DFT results

When monoclinic LaY2Co4Pb2 in C2/m is calculated with SevenNet-l3i5 (machine-learned potential) (remark: without LO-TO splitting), the highest-frequency Γ mode without LO–TO splitting is 299 cm-1.

We ran DFT-r2SCAN on cubic WNiCoCu in F-43m (remark: doubtful) and found that its density of states within about 0.2 eV of the Fermi energy is 0.343 states/eV per atom and its largest atomic spin magnetic moment is 1.465 Bohr magnetons.